Calculated properties

* beta-molybdenum monoboride (Cmcm): PBEsol average DOS within approximately ±0.2 eV of the Fermi level 0.457 states/eV per atom, mean magnitude of the group velocity on the Fermi surface 5.670 10⁵ m/s
* NbWS4 (P-6m2), +3.38% shear strain between [1-100] and [11-20]: MS2 average DOS within approximately ±0.2 eV of the Fermi level 0.417 states/eV per atom
* palladium monotelluride (R-3m): PBE+D3(BJ) average DOS within approximately ±0.2 eV of the Fermi level 0.522 states/eV per atom, mean magnitude of the group velocity on the Fermi surface 7.784 10⁵ m/s
* Al₂CuPd₄Li (R-3m), on the lattice of LiPd4AgAl2: PBE average DOS within approximately ±0.2 eV of the Fermi level 0.423 states/eV per atom
* SnSi3Ge4 (Cm), +0.75% biaxial strain in the (100) plane: GFN1-xTB (tight binding) average DOS within approximately ±0.2 eV of the Fermi level 0.066 states/eV per atom
* rock-salt TiC (Fm-3m): PBEsol average DOS within approximately ±0.2 eV of the Fermi level 0.150 states/eV per atom, mean magnitude of the group velocity on the Fermi surface 5.640 10⁵ m/s, arithmetic mean of the Voigt and Reuss shear moduli 191.0 GPa, modulus of elasticity (Hill average) 463.9 GPa, C11 564.7 GPa, C12 123.7 GPa; vs experimental value: shear modulus = 186 GPa (face centered cubic), Young's modulus = 430 GPa (whisker), C11 = 512 GPa (single crystal), C12 = 113 GPa (cubic, single crystal, 298 K)
* Cu₂NI (I-4m2), at 8 GPa: r2SCAN average DOS within approximately ±0.2 eV of the Fermi level 0.591 states/eV per atom, mean magnitude of the group velocity on the Fermi surface 3.655 10⁵ m/s
* PbCdSe₂ (P4mm), at 4 GPa: rev-vdW-DF2 average DOS within approximately ±0.2 eV of the Fermi level 0.249 states/eV per atom, mean magnitude of the group velocity on the Fermi surface 3.847 10⁵ m/s